Calculated properties

| formula | case | functional | Si-P WBO (bond to leaving group) | IAO net charge q(Si) of the central atom [e] | partial charge on the leaving phosphorus from intrinsic atomic orbital analysis [e] |
|---|---|---|---|---|---|
| first intermediate in the aqueous oxidation of the Si-P bond of Si(OH)3-PH2 (a cluster model of phosphorus-doped silicon) by peracetic acid | 3 further explicit waters, etchant at 1 mol/L, multistep oxidation; at this point: with the bond whole after the oxidant has split | ωB97M-V/SMD//B3LYP-D4 | 0.73 | 1.67 | 0.94 |